- monoclinic Mg2InO5B (P2/m): PBEsol volume per atom 10.5 Å^3/atom
- rhombohedral Al4CuNaAs2 (R-3m): r2SCAN volume per atom 19.3 Å^3/atom
- cubic AlCa2Li (Fm-3m): r2SCAN volume per atom 27.6 Å^3/atom
- orthorhombic WTaO4 (Cmmm): r2SCAN+U volume per atom 12.0 Å^3/atom